1. amorphous Si3N4 with 4.3 NH2 and 4.3 NH per 100 Å² of surface, reaction NH2* + Si(OH)(OtBu)3 → C12H27O4Si* + NH3 (Si(OH)(OtBu)3 = tris(tert-butoxy)(hydroxy)silane), surface cell area 1.16 nm²: HSE06-D3(BJ)//r2SCAN+rVV10 (remark: r2SCAN+rVV10 missed its lab check on barriers; a lower path may exist; crowded by its periodic images; its edge-sharing tetrahedra may be unusually reactive; one patch of a glass that a learned potential made; the slab has a lower form) Ea from the adsorbed state 1.25 eV, transition-state energy relative to the separated reactants -0.33 eV
2. Si(111), with one H on each top Si atom, etch step (*Si)3SiH + Br2(g) → (*Si)2SiHBr + *SiBr (Br2 breaking the Si-Si back bond), 1.15 nm² cell: r2SCAN+rVV10 (remark: this method missed its lab check on barriers; a lower path may exist) intrinsic activation energy (relative to the adsorbed reactant) 0.91 eV, transition-state energy relative to the separated reactants 0.61 eV, overall barrier height, max(Ej − Ei) for state j after state i 0.91 eV